Simulation summary

C3GaNb4 (space group No. 194), +1.6% biaxial strain parallel to (0001), zero out-of-plane strain by GGA-PBEsol => average DOS within approximately ±0.4 eV of the Fermi level 0.313 states/eV per atom, strain-induced change in total energy 10.82 meV per atom, avg. in-plane stress (+ = tension) 8.769 GPa
C3H6Cl6Si3 (space group No. 2), at a pressure of 2 GPa by r²SCAN+D3(BJ)-ATM => calculated bandgap energy 5.65 eV
BaSr2AlO4F (space group I4/mcm), -1.6% biaxial strain in the (110) plane by SevenNet-l3i5 (machine-learned potential) => cell volume per atom 15.0 Å^3/atom
Ga5Hf3 (space group No. 47) by r²SCAN => a-axis length 3.934 Å, lattice constant b 4.125 Å, cell length c 8.604 Å, density 10.51 g/cm3, average nearest-neighbor distance 2.795 Å
selenium(IV) oxide (space group No. 26) by HSE06+D3 => strong optical absorption onset E_onset at 10 μm⁻¹ 5.686 eV, power reflection coefficient at 589 nm 9.831 %, optical constant n at 589 nm 1.913, imaginary refractive index (589 nm) 0.000, optical constant n at 193 nm 2.406, imaginary refractive index (193 nm) 0.896; vs experiment: SeO2 (P42/mbc): refractive index = 1.76 (at 589 nm)
ScNb3C2P2 (space group P3m1), +0.5% uniaxial strain along [1-100] by r²SCAN => cell volume per atom 14.0 Å^3/atom
2H-molybdenum(IV) telluride, +6.75% shear deformation between [1-100] and [0001] by PBEsol+DMFT => long-time d-shell moment in the paramagnet (maximum over sites) 0.033 μB, maximum instantaneous local moment of a d shell 1.786 μB
AcCsS2 (space group No. 194) by r²SCAN => electron effective mass m* 0.58 m0
Pt4Rb2S5Se (space group No. 8) by r²SCAN => E_form -0.82 eV per atom
Au2FeIn2 (space group No. 164) by PET-OMat-S (machine-learned potential) => shear modulus (VRH average) 9.92 GPa, Young's modulus (Voigt–Reuss–Hill average) 28.55 GPa, elastic tensor component C11 104.9 GPa, elastic tensor component C12 79.28 GPa, elastic tensor component C13 55.31 GPa, elastic tensor component C33 108.6 GPa
Al3CoNb2 (space group No. 65) by PET-OMat-S (machine-learned potential) => E_form -0.29 eV per atom
IrPt3W4 (space group No. 42), uniaxial ε_[010] = +1.6%, ε_⊥ = 0 by PET-OMat-S (machine-learned potential) => strain-induced change in total energy 6.922 meV per atom, uniaxial stress (tension positive) 8.837 GPa
Bi3S4 (space group No. 166), (0001)-plane biaxial strain: -0.8% by HSE06+D3(BJ) => cell volume per atom 24.7 Å^3/atom
Ca3MgO16W4 (space group No. 5) by r²SCAN (remark: doubtful) => reciprocal of the direction-averaged inverse hole effective mass 2.687 m0
zircon-type LuVO4 (space group I41/amd), +1.5% biaxial strain in the (001) plane by HSE06 => electron effective mass m* 1.11 m0
HgSe4Zn3 (space group No. 25) by Stillinger-Weber (force field) => shear modulus (VRH average) 25.62 GPa, Young's modulus (Voigt–Reuss–Hill average) 67.69 GPa, VRH Poisson's ratio 0.321, longitudinal sound speed in the polycrystalline material 3.971 km/s, speed of sound (shear waves, polycrystal) 2.040 km/s, elastic Debye temperature θ_D 235.7 K